Li$_2$SO (space group P6$_3$mc)
functional: MACE-MPA-0 (machine-learned potential)
remark: doubtful: the cell and its end members may not have kept one structure
ΔH$_{mix}$ relative to LiO (P63/mmc) and LiS (P63/mmc): -1.819 meV per atom